First-principles data

With TASK, we obtain for rhombohedral BrH3O [R3m] a mean electron effective mass of 0.45 electron masses. Calculations on Zn_{Na} (site 2 of 2) in rhombohedral BiBr6KNa2 [R3] (1/6 substitution) with HSE yield a substitution energy of 3.29 eV. With rVV10, we obtain for monoclinic Mo2ReSe8W [Pm] a lowest optical phonon at the zone centre (negative if imaginary) of 38.84 cm⁻¹. With r2SCAN+SOC, we obtain for Mo_{Nb} in trigonal Ge2Nb [P3212] (1/9 substitution) (remark: doubtful: it includes the strain energy of another functional's geometry) a substitution energy of 0.87 eV. Calculations on InTeS2 [R-3m] with HSE (remark: doubtful: it includes the strain energy of another functional's geometry) yield a formation energy of -0.29 eV per atom. With PET-OMat-S (machine-learned potential), we obtain for V_{Al}^0 in tetragonal AlClH4Na2O4 [P4/nmm] (48-atom cell, μi = μi(pure element)) a formation energy of 8.62 eV. With r²SCAN, we obtain for V_{O}^0 (5-fold site) in trigonal Ba2NaO9Ta3 [P-3m1] (calculated in a cell of 30 atoms) a density of states within about 0.4 eV of the Fermi level of 0.255 states/eV per atom. Measurements on BiClO (P4/nmm) find a formation enthalpy of -366.9 kJ/mol (tetragonal, 298 K). With MACE-MPA-0 (machine-learned potential), we obtain for tetragonal BiClO [P4/nmm] (remark: doubtful: it includes the strain energy of another functional's geometry) a formation energy of -1.41 eV per atom. Calculations on As_{i}^0 in monoclinic Al3AsIn4Sb6 [Cm] (calculated in a cell of 42 atoms) with PBE0-1/3 yield a computed widest gap near the Fermi level of 1.114 eV, a net spin moment of the cell of 1 μB and a largest spin moment on one atom of 0.141 μB. Calculations on the (111) surface of Pd6Ag2B [Fm-3m] (18.5 Å film) with r2SCAN+SOC (remark: doubtful) yield a density of states within about 0.2 eV of the Fermi level of 0.426 states/eV per atom. With GGA-PBEsol, we obtain for Zn_{Cd}^0 in orthorhombic CdS3SeZn3 [Amm2] (32-atom cell, μi = μi(pure element)) a formation energy of -0.56 eV. With HSE, we obtain for the hexagonal CuGaZr (11-20) surface [P-6m2] (8.3 Å thick) a computed band gap of 0.00 eV.